Calculated properties

One F atom captured by the C monovacancy in ZrC (Fm-3m, No. 225) (F next to 6 Zr) was studied in r2SCAN+rVV10 on rescaled r2SCAN geometries (remark: not checked against measurements), where its interstitial F–vacancy binding energy without zero-point correction (positive = attractive) equals 4.34 eV and its trapping energy of interstitial fluorine at the vacancy (positive if trapping is favourable, including r2SCAN zero-point energy) equals 4.35 eV.
Within DFT (PBEsol), randomly placed Pt atoms on Co sites in CoSi2 (Fm-3m) (12.1 per 100 lattice sites, or 36% of the Co sites) is found to have a root mean square deviation (RMSD) of atomic positions from the lattice sites of 0.13 Å and a max. principal strain vs. ideal crystal of equal volume, any cell, ±2 % points of 0.5 %.
A nearest-neighbor Vac(B)–H(i) pair in cubic BN (charge -1, C1 but nearly C3v symmetry, local vibrational mode: the highest of 2, mainly a stretch of N-H) was studied in DFT (r2SCAN), where its deuterium isotopic shift Δν in the harmonic approximation (D substituted for the defect H) equals -816.4 cm-1, its H/D wavenumber ratio in the harmonic approximation on deuteration of the defect equals 1.367 and its ν_harm(¹⁵N) − ν_harm(¹⁴N) for substitution of one N at a distance of 1.04 Å from the defect H equals -6.5 cm-1.
Vacancy-assisted Bi migration in VN (P-6m2, No. 187) (on V's site, paired with a vacancy of V, rich limits set by the pure elements or spontaneous vacancies, ignoring other compounds) was studied in RPBE on r2SCAN geometries (remark: the same calculation in r2SCAN missed its lab check; a structure wasn't relaxed in its final electronic state; diffusion in real samples may be far faster), where its activation energy of diffusion with equilibrium vacancies, V-rich equals 5.84 eV and its activation energy of diffusion with equilibrium vacancies, N-rich equals 3.90 eV.
Within r2SCAN+rVV10, the reaction Si-O + CH3OH → Si-OCH3 + H-O of one molecule with one Si-O bond in a-SiOCN (11 at.% H, Si40O40N18C10H14 supercell) (at one 1.64 Å bond picked as typical, with the attacked Si bonded to 2 O and 2 C, and the leaving O to 2 Si at an angle of 120° to the bond, in the product) (remark: the glass is a bond-switching model; other bonds change too; the attacked bond doesn't fully break) is found to have a distance of the departing oxygen atom from the attacked silicon atom of 1.84 Å, a Si–O distance (attacked atom to the molecule's O) of 1.80 Å, a distance between the O of the molecule and the transferred H of 3.11 Å and a distance between the leaving O and the transferred H of 0.98 Å.
An O atom (in C6H14O3V; bonded to C and V; accepting an H bond from N; one of 2 alike) of the adsorbed product of the step N-H* + VO(OiPr)3 → N-VO(OiPr)2* + iPrOH on β-Si3N4(0001) (6.0 NH2/nm², 6.0 NH/nm²) (coverage 0.67 per nm²) was studied in HSE06 ΔSCF on r2SCAN+rVV10 geometries (remark: not checked against measurements; the product may have lower forms), where its core-level O 1s binding-energy shift (relative to O bonded to C and V in gaseous VO(OiPr)3) equals -1.30 eV.
A nearest-neighbor Fe(Ga)–N(O) pair in beta-Ga2O3 (C2/m, No. 12) (charge +1, spin 5/2, on the Ga site with 6 O at a mean 2.00 Å and the O site with 3 Ga at a mean 1.87 Å, about Cs symmetry, nucleus: Ga with 3 O at 1.83 to 1.86 Å and 1 N at 1.96 Å, 3.39 Å from the atom with the most spin, mean of 2 alike) was studied in hybrid DFT (HSE06) (remark: the isotropic part lacks core polarization), where its A_iso(⁶⁹Ga) equals 2.81 MHz and its anisotropic part (A∥ − a_iso)/2 of the ⁶⁹Ga hyperfine interaction equals 0.56 MHz.
Within DFT (r2SCAN), vacancy-assisted Mn migration in MoP (P-6m2, No. 187) (on P's site, paired with a vacancy of P) is found to have a net atomic charge of Mn from Bader analysis, lowest-energy state of 0.33 e, a magnetic moment of the manganese atom in the minimum-energy configuration of 3.32 Bohr magnetons, a relaxation volume in the lowest-energy state of -2.6 Å^3, a shortest Mn–Mo interatomic distance in the most stable configuration of 2.51 Å and a shortest Mn–P interatomic distance in the most stable configuration of 3.10 Å.